reduced-density amorphous InGaZnO4 (ρ = 5.24 g cm⁻³), O atom (neighbours Ga at 1.82 Å (which has 4 O), Ga at 1.91 Å (4 O), Ga at 1.92 Å (4 O); 1.84 Å from the defect) at an O vacancy (charge +2; the missing O was bonded to 1 In and 2 Ga; nearest metals Ga at 1.9 Å, Ga at 2.2 Å, In at 2.7 Å, Ga at 3.2 Å and Zn at 3.5 Å) by r2SCAN (remark: not checked against measurements; a learned potential made the glass; without the cell's charged background, about 0.2 eV higher per unit of positive charge; with the core hole its sign may differ) → O 1s BE shift (initial state only) vs. mean O BE of the defect-free film 0.75 eV, initial-state contribution to the O 1s binding energy shift, referenced to the same atom with no defect present 0.71 eV
amorphous multicomponent oxide with In, Ga and Zn cations in a mole ratio of 4:2:3, O atom (bonded to 1 In and 2 Zn; 3.48 Å from the defect) at an O vacancy holding two H (charge +2; as one H on metal and a hydroxyl; the missing O was bonded to 3 In; nearest metals In at 2.0 Å, In at 2.2 Å, In at 2.2 Å, Ga at 3.0 Å and Zn at 3.1 Å) by r2SCAN (remark: not checked against measurements; a learned potential made the glass; without the cell's charged background, about 0.2 eV higher per unit of positive charge; with the core hole its sign may differ) → O 1s BE shift (initial state only) vs. mean O BE of the defect-free film 0.06 eV, initial-state contribution to the O 1s binding energy shift, referenced to the same atom with no defect present 0.25 eV
a-InZnO (In:Zn = 1:3), O atom (bonded to 1 In and 3 Zn; 2.65 Å from the defect) at interstitial H (charge +1; as a hydroxyl; nearest metals Zn at 2.3 Å, Zn at 2.3 Å, Zn at 2.5 Å, Zn at 2.5 Å and In at 2.6 Å) by r2SCAN (remark: not checked against measurements; a learned potential made the glass; without the cell's charged background, about 0.2 eV higher per unit of positive charge; with the core hole its sign may differ) → O 1s BE shift (initial state only) vs. mean O BE of the defect-free film -0.07 eV, initial-state contribution to the O 1s binding energy shift, referenced to the same atom with no defect present -0.01 eV
amorphous multicomponent oxide with In, Ga and Zn cations in a mole ratio of 10:1:1, O atom (bonded to 3 In; 3.68 Å from the defect) at an O vacancy (charge 0; the missing O was bonded to 3 In; nearest metals In at 2.0 Å, In at 2.1 Å, In at 2.3 Å, In at 2.9 Å and Zn at 3.2 Å) by r2SCAN (remark: not checked against measurements; a learned potential made the glass; it may ionize in a larger cell; with the core hole its sign may differ) → O 1s BE shift (initial state only) vs. mean O BE of the defect-free film -0.13 eV, initial-state contribution to the O 1s binding energy shift, referenced to the same atom with no defect present -0.01 eV
amorphous In-Ga-Zn oxide (In:Ga:Zn = 1:1:4), O atom (bonded to 2 In and 1 Zn; 2.62 Å from the defect) at an O vacancy holding two H (charge +2; as one H on metal and a hydroxyl; the missing O was bonded to 2 Ga and 1 Zn; nearest metals Ga at 1.8 Å, Zn at 1.9 Å, Ga at 2.0 Å, Ga at 3.2 Å and Ga at 3.4 Å) by r2SCAN (remark: not checked against measurements; a learned potential made the glass; without the cell's charged background, about 0.2 eV higher per unit of positive charge; with the core hole its sign may differ) → O 1s BE shift (initial state only) vs. mean O BE of the defect-free film -0.61 eV, initial-state contribution to the O 1s binding energy shift, referenced to the same atom with no defect present -0.18 eV
amorphous In-Ga-Zn oxide (In:Ga:Zn = 1:1:2), O atom (neighbours Zn at 1.98 Å (which has 4 O), In at 2.12 Å (4 O), In at 2.12 Å (6 O), In at 2.35 Å (5 O); 3.92 Å from the defect) at interstitial H (charge -1; as H on metal; nearest metals In at 1.8 Å, In at 1.9 Å, Zn at 2.2 Å, Zn at 2.9 Å and Zn at 3.2 Å) by r2SCAN (remark: not checked against measurements; a learned potential made the glass; usually not the lowest form at this charge; includes a lasting rearrangement of the glass; without the cell's charged background, about 0.2 eV higher per unit of positive charge; with the core hole its sign may differ) → O 1s BE shift (initial state only) vs. mean O BE of the defect-free film 0.10 eV, initial-state contribution to the O 1s binding energy shift, referenced to the same atom with no defect present 0.25 eV
a-GaZnO (Ga:Zn = 1:2), O atom (bonded to 3 Ga; 3.18 Å from the defect) at an O vacancy holding one H (charge +1; as H on metal; the missing O was bonded to 2 Ga and 1 Zn; nearest metals Ga at 1.7 Å, Zn at 2.9 Å, Ga at 3.0 Å, Zn at 3.4 Å and Zn at 3.4 Å) by r2SCAN (remark: not checked against measurements; a learned potential made the glass; without the cell's charged background, about 0.2 eV higher per unit of positive charge; with the core hole its sign may differ) → O 1s BE shift (initial state only) vs. mean O BE of the defect-free film 0.47 eV, initial-state contribution to the O 1s binding energy shift, referenced to the same atom with no defect present 0.05 eV
a-InGaO (In:Ga = 2:1), O atom (bonded to 4 In; 2.84 Å from the defect) at an O vacancy holding one H (charge -1; as H on metal; the missing O was bonded to 2 In and 1 Ga; nearest metals In at 1.8 Å, In at 2.2 Å, Ga at 2.9 Å, Ga at 3.2 Å and Ga at 3.2 Å) by r2SCAN (remark: not checked against measurements; a learned potential made the glass; it may ionize in a larger cell; metals trap two of the electrons, and in HSE06 such forms are almost never as stable as charge +1; without the cell's charged background, about 0.2 eV higher per unit of positive charge; with the core hole its sign may differ) → O 1s BE shift (initial state only) vs. mean O BE of the defect-free film -0.11 eV, initial-state contribution to the O 1s binding energy shift, referenced to the same atom with no defect present 0.00 eV
a-InZnO (In:Zn = 1:5), O atom (bonded to 4 Zn; 2.66 Å from the defect) at interstitial H (charge -1; as H on metal; nearest metals Zn at 1.7 Å, Zn at 1.7 Å, In at 2.7 Å, In at 3.0 Å and Zn at 3.0 Å) by r2SCAN (remark: not checked against measurements; a learned potential made the glass; usually not the lowest form at this charge; without the cell's charged background, about 0.2 eV higher per unit of positive charge; with the core hole its sign may differ) → O 1s BE shift (initial state only) vs. mean O BE of the defect-free film -0.05 eV, initial-state contribution to the O 1s binding energy shift, referenced to the same atom with no defect present 0.06 eV
a-GaZnO (Ga:Zn = 5:1), O atom (bonded to 2 Ga and 1 Zn; 3.01 Å from the defect) at an O vacancy (charge 0; the missing O was bonded to 3 Ga; nearest metals Ga at 1.4 Å, Ga at 1.5 Å, Ga at 2.1 Å, Ga at 3.2 Å and Ga at 3.3 Å) by r2SCAN (remark: not checked against measurements; a learned potential made the glass; with the core hole its sign may differ) → O 1s BE shift (initial state only) vs. mean O BE of the defect-free film -0.30 eV, initial-state contribution to the O 1s binding energy shift, referenced to the same atom with no defect present -0.13 eV
amorphous In-Ga-Zn oxide (In:Ga:Zn = 2:1:1), O atom (bonded to 2 In, 1 Ga and 1 Zn; 2.59 Å from the defect) at an O vacancy holding two H (charge 0; as two H on metals; the missing O was bonded to 2 In and 2 Zn; nearest metals Zn at 2.0 Å, In at 2.1 Å, In at 2.2 Å, Zn at 2.5 Å and Zn at 3.4 Å) by r2SCAN (remark: not checked against measurements; a learned potential made the glass; with the core hole its sign may differ) → O 1s BE shift (initial state only) vs. mean O BE of the defect-free film 0.16 eV, initial-state contribution to the O 1s binding energy shift, referenced to the same atom with no defect present -0.22 eV